DFT results

## a-InGaZnO<sub>4</sub> cooled at a rate of 270 × 10¹² K/s, O atom (neighbours Zn at 1.93 Å (which has 4 O), Zn at 2.09 Å (4 O), In at 2.18 Å (4 O), In at 2.23 Å (6 O); 3.15 Å from the defect) at an O vacancy (charge 0; the missing O was bonded to 2 In and 1 Ga; nearest metals In at 1.7 Å, In at 1.8 Å, Ga at 2.4 Å, Ga at 3.5 Å and In at 3.7 Å)
LAK on r²SCAN geometries results
remark: such values missed their lab check; a learned potential made the glass; includes a lasting rearrangement of the glass
¹⁷O quadrupolar coupling constant C_Q: 2.21 MHz
EFG asymmetry parameter η: 0.50